Computed values

GaAlGeSiAs2 [P6_3mc] by r²SCAN+rVV10 -> density 4.34 g/cm³, energy above competing phases 36 meV/atom, cohesive energy 3.94 eV/atom